Simulation summary

Formula & Symmetry & System & Functional & Remark & Result \\
\hline
reaction 11/3 Ni2Al3(s) + Ni(tmeda)Cl2(g) → 25/3 NiAl(s) + 2 AlN(s) + 2 C(s) + 1/3 [AlCl3]2(g) + 4 CH4(g) & - & tmeda: tetramethylethylenediamine & rev-vdW-DF2 & this method missed its lab check, putting depositions too far uphill & reaction energy without zero-point or thermal corrections -9.59 eV; ΔG at 200 °C with each gas at 1 bar -12.39 eV; ΔG at 300 °C with each gas at 1 bar -12.88 eV; ΔG at 400 °C with each gas at 1 bar -13.37 eV \\
the aqueous cleavage of the Sn-N bond of Sn(OH)3-NHSn(OH)3 (a cluster model of the oxidised surface of a nitride of Sn) by H2O2 (keeping its O-O bond) & - & 3 further explicit waters, etchant at 1 mol/L, a path on which the metal first binds the new group & ωB97M-V/C-PCM//B3LYP-D4 & this method missed its lab check; the change with temperature is unreliable; the metal has fewer neighbors than in many solids, so may react far more easily than its film; the metal may hold too few waters; ωB97M-V's barriers on metals are below measured ones; forms with a further bridge, which can be much lower, were left out & log10 of the pseudo-first-order Eyring rate constant per bond in s⁻¹ at 80 °C and 1 mol/L etchant 3.8 \\
cubic boron monoarsenide & - & Fe on the B site (FeB), spin magnetic moments of 5 and 4 μB in charge states 0 and -1, respectively & DFT (r2SCAN) & the spin is unsure; such energies were too low in their lab check & vertical emission energy for recombination of a conduction band electron with the defect in charge state 0 0.87 eV; vertical photoionization energy for electron emission from charge state -1 0.97 eV; E$_{em}$ for hole capture at q = -1 (vertical, if radiative) 0.40 eV; vertical valence-band-to-defect transition energy, initial charge 0 0.51 eV \\
the reaction H2* → 2 H* on Ir(211) precovered with 2.2 (EtCp) per nm² & - & 1.82 nm² cell & rev-vdW-DF2 & this method missed its lab check on clean surfaces' barriers; the saddle is mainly another motion than the bond's breaking & E$_{TS}$ − E$_{IS}$, with the adsorbed reactant as initial state 0.06 eV; E$_a$,rev (from separately adsorbed products) 1.26 eV \\
interfacial Au at coincident Mo(110)/TiN(001) & - & area per solute 0.84 nm², supercell with 12:10 surface cells, rotation angle 26.2°, in-plane strains in TiN of -1.9% and -4.1% & DFT (r2SCAN) & not checked against measurements; an idealized interface, with no sites tried inside the TiN; the fracture surfaces are metastable & E$_{seg}$^FS, solute from a bulk substitutional site in Mo to the TiN fracture surface (negative = binding) -0.49 eV \\
1T-HfS2 & P-3m1 & interstitial Au, in the growth that favours it most, with chemical potentials relative to the elements of 0 eV for Au & r²SCAN+rVV10 with HSE06 band edges & a lower state may be missing; not checked against measurements & formation energy E$_f$ of the defect with charge +2 for a Fermi level at the top of the valence band -0.48 eV; formation energy E$_f$ of the defect with charge +1 for a Fermi level at the top of the valence band 0.05 eV; defect formation energy E^f for a mid-gap Fermi level 0.98 eV \\
amorphous In-Ga-Zn-O (In:Ga:Zn = 1:4:1) & - & Ga atom (bonded to 4 O at 1.80 to 1.94 Å), pristine, quenched model 7 & HSE06 on r²SCAN geometries & such values missed their lab check; a learned potential made the glass & NQCC C_Q for Ga-71 -25.1 MHz \\
rock salt magnesium monoxide & - & Ag on the Mg site (AgMg), charge +2, spin 1/2, about D4h symmetry, nucleus: Mg with 6 O at 2.05 to 2.17 Å, 3.03 Å from the atom with the most spin, mean of 8 alike & PBEsol on HSE06 geometries & - & local spin population from Voronoi analysis -0.002 electrons \\
amorphous In-Ga-Zn oxide (In:Ga:Zn = 10:1:1) & - & O atom (neighbours Zn at 1.95 Å (which has 4 O), In at 2.18 Å (5 O), In at 2.20 Å (4 O), In at 2.20 Å (5 O); 2.47 Å from the defect) at interstitial H (charge -1; as H on metal; nearest metals In at 1.9 Å, In at 2.0 Å, Zn at 2.5 Å, In at 3.0 Å and In at 3.6 Å) & r²SCAN ΔSCF & not checked against measurements; a learned potential made the glass; usually not the lowest form at this charge; without the cell's charged background, about 0.2 eV higher per unit of positive charge & core-electron binding energy shift ΔCEBE of O 1s from the O mean in the defect-free film -0.24 eV \\
monoclinic HfO2 & P21/c & Sr on Hf's site next to Ti on Hf's site, charge -1, spin 1/2, about C1 symmetry, nucleus: Hf with 7 O at 2.02 to 2.30 Å, 2.13 Å from the atom with the most spin & hybrid DFT (HSE06) & this charge is never the stable one; the isotropic part lacks core polarization & isotropic hyperfine coupling constant of ¹⁷⁷Hf -11.3 MHz; ¹⁷⁷Hf dipolar HFC A$_{dip}$ (A∥ = A$_{iso}$ + 2A_dip) 0.75 MHz \\
amorphous In-Ga-Zn-O (In:Ga:Zn = 3:2:1) & - & In atom (bonded to 6 O at 2.10 to 2.29 Å), pristine, quenched model 7 & DFT (r2SCAN) & such values missed their lab check, which had only other elements; a learned potential made the glass & ¹¹⁵In quadrupolar coupling constant C_Q -162 MHz; EFG asymmetry parameter η 0.67 \\
SiC (carborundum) & P6$_3$mc & substitutional N on the Si site at the Si-core 90° Shockley partial in the basal plane, 4H polytype, Burgers vector 1/3⟨1-100⟩, line along ⟨11-20⟩, glide plane (0001), core structure: glide set, with the single-period reconstruction, one defect per 12.3 Å of line & HSE06 on r²SCAN geometries & the same calculation in r2SCAN missed its lab check in Si; the clean core has a lower form, which was corrected for & segregation energy from the bulk (charge state +1) to the dislocation core (charge state 0), Fermi level at mid-gap, sign chosen so that positive means attraction 3.18 eV; binding energy to the dislocation in charge state +1 (positive = attractive) 2.73 eV; binding energy to the dislocation in charge state 0 (positive = attractive) 3.44 eV; binding energy to the dislocation in charge state -1 (positive = attractive) 3.73 eV \\